Simulation summary

Crystal & System & Theory & Remark & Removal energy (at the easiest site found, with any ligands taken from the surface) [eV] \\
\hline
initially bare Rh(111), after adsorbing 16.1 S per nm² & removal of one surface atom as Rh(g), 0.75 nm² cell & r2SCAN+rVV10 & not checked against measurements; a rebuilt layer, which a real surface needn't reach; an upper bound; r2SCAN+rVV10's magnetism here may be an artefact & 6.35 \\
reorganized amorphous Al₂O₃ surface with F after removal of 5.4 O/nm² and addition of 2 F in place of each & removal of one surface atom as AlF3(g), 1.11 nm² cell & HSE06//r2SCAN+rVV10 & not checked against measurements; a rebuilt layer, which a real surface needn't reach; an upper bound; one patch of a glass that a learned potential made & 3.25 \\